DFT results

YIr$_{2}$Si$_{2}$ (space group I4/mmm) was studied in Meep, on r²SCAN, where its dense L/S contrast of the mask equals 96.6 % and its best focus (BF) difference between two pitches on the photomask equals 5.8 nm.

a Fe$_{2}$Ga$_{3}$(11$\bar{2}$0) slab (space group P$\bar{3}$m1) was studied in r²SCAN, where its E$_{vac}$ − E$_{F}$ equals 4.6 eV.